First-principles data

compound	space group	method	density [g/cm^3]	average nearest-neighbor distance ⟨d$_{NN}$⟩ [Å]	lattice parameter a [Å]	length of lattice vector c [Å]	shortest distance between gallium and a neighbouring atom [Å]
trigonal ordered Ga$_{0.5}$Al$_{0.5}$N	P3m1, #156	r2SCAN meta-GGA	4.742	1.906	3.145	5.097	1.934